DFT results

Compound, Symmetry, Functional, Electronic heat capacity coefficient γel (r2SCAN functional) [mJ/(mol K²)]
La2 Te1, "I4/mmm, No. 139", r²SCAN with the coupling to phonons, 10.16